Simulation summary

crystal, symmetry, theory, result
Ca2YNpN4, P2/m, r²SCAN, magnetization 0.20 T
orthorhombic Y2CuGe3, Pmm2, r²SCAN, ⟨V_Bader⟩(Y) 16.3 Å3; ⟨V_Bader⟩(Cu) 18.1 Å3; ⟨V_Bader⟩(Ge) 23.1 Å3
tetragonal Fe3Al4, I4/mmm, r²SCAN, N_3d(E_F) of Fe in states/(eV·Fe atom) 0.52; N_3p(E_F) of Al in states/(eV·Al atom) 0.17
tetragonal NiPdZn6, P4/mmm, r²SCAN, N_3d(E_F) of Ni in states/(eV·Ni atom) 0.54; N_4d(E_F) of Pd in states/(eV·Pd atom) 0.15; N_3d(E_F) of Zn in states/(eV·Zn atom) 0.007
rhombohedral CoPdPt2, R-3m, r²SCAN, avg. Im ε_inter for λ from 800 to 2500 nm 53
tetragonal LaNiCuSn2, P4/nmm, r²SCAN, width of the hyperbolic region 0.00 eV; avg. Im ε_inter for λ from 800 to 2500 nm 29
orthorhombic SiTe2 (silicon ditelluride), Ibam, r2SCAN+rVV10, electron effective mass along b 0.33 m_e; conduction-band effective mass along c 0.41 m_e; effective mass of electrons along the crystallographic a axis 0.45 m_e
LaPd2Zn9, I41/amd, r²SCAN, zinc 3d occupation number per atom 10; band center ε_3d − E_F of occupied Zn states -7.43 eV